According to r²SCAN, a Ga atom (bonded to 4 O; to 5 O without the defect; 3.55 Å from the defect) at an O vacancy holding one H (charge -1; as H on metal; the missing O was bonded to 2 Ga and 1 Zn; nearest metals Zn at 1.6 Å, Ga at 1.8 Å, Ga at 1.9 Å, Zn at 3.2 Å and In at 3.3 Å) in amorphous InGaZnO4 (remark: such values missed their lab check; a learned potential made the glass; it may ionize in a larger cell; metals trap two of the electrons, and in HSE06 such forms are almost never as stable as charge +1) has a C_Q(⁷¹Ga) of 24.4 MHz and an electric field gradient asymmetry parameter of 0.29.